DFT results

| Crystal | Space group | Theory | Incompressibility [GPa] |
|---|---|---|---|
| Ba2 O6 Ru1 Ta1 | Fm3̄m, no. 225 | GGA-PBEsol | 188 |
| Al1 C1 Hf2 | R3̄m, no. 166 | GGA-PBEsol | 139 |
| Br1 K2 O6 Y1 | Fm3̄m, no. 225 | GGA-PBEsol | 123 |
| Al5 Rh1 Ti2 | Cmmm, no. 65 | GGA-PBEsol | 133 |